Calculated properties

Q: What does hybrid DFT (HSE06) give for wurtzite Al0.67Sc0.33N with Mg on 2.08% of the cation sites and O on 2.08% of the anion sites (stress-free, one quasi-random Al31Sc16MgN47O cell)?
A: The static dielectric constant in the c-plane, strain-clamped is 9.19 and the static dielectric tensor component ε_33 at fixed strain is 12.92.

Task: estimate the DFT (LDA) result for wurtzite Al0.75Sc0.25N with Be on 6.25% of the cation sites and compensating vacancies on 2.08% of the N sites (stress-free, one quasi-random Al33Sc12Be3N47 cell).
Answer: static dielectric constant in the c-plane, strain-clamped 9.66 and static dielectric tensor component ε_33 at fixed strain 12.35

Task: estimate the DFT (r2SCAN) result for wurtzite-structure GaN with an overall cation-site Sc fraction of 41.7% and the dopants filling adjacent cation layers along c in turn (stress-free, Ga28Sc20N48 cell) (remark: not checked against measurements).
Answer: static dielectric constant in the c-plane, strain-clamped 11.24 and static dielectric tensor component ε_33 at fixed strain 12.16

Q: What does hybrid DFT (HSE06) give for wurtzite-type AlN with calcium substituted on 16.7% and vanadium on 8.33% of the cation sites (stress-free, one quasi-random Al36Ca8V4N48 cell)?
A: The static dielectric constant in the c-plane, strain-clamped is 10.07 and the static dielectric tensor component ε_33 at fixed strain is 11.64.

Q: What does DFT (LDA) give for wurtzite AlN with Ti on 4.17% of the cation sites and C on 4.17% of the anion sites (stress-free, one quasi-random Al46Ti2C2N46 cell)?
A: The static dielectric constant in the c-plane, strain-clamped is 8.45 and the static dielectric tensor component ε_33 at fixed strain is 10.49.

Q: What does DFT-PBEsol give for AlN (wurtzite), La content 33.3% of cation sites ((0001) film at 0% biaxial strain, one quasi-random Al32La16N48 cell) (remark: not checked against measurements)?
A: The static dielectric constant in the c-plane, strain-clamped is 16.92 and the static dielectric tensor component ε_33 at fixed strain is 18.71.

Task: estimate the DFT (LDA) result for wurtzite Al0.75Sc0.25N with La on 12.5% of the cation sites (stress-free, one quasi-random Al30Sc12La6N48 cell).
Answer: static dielectric constant in the c-plane, strain-clamped 12.29 and static dielectric tensor component ε_33 at fixed strain 16.46

Task: estimate the DFT (LDA) result for wurtzite Al0.75Sc0.25N with Ga on 8.33% of the cation sites ((0001) film at +3% biaxial strain, one quasi-random Al32Sc12Ga4N48 cell) (remark: not checked against measurements).
Answer: static dielectric constant in the c-plane, strain-clamped 10.05 and static dielectric tensor component ε_33 at fixed strain 15.24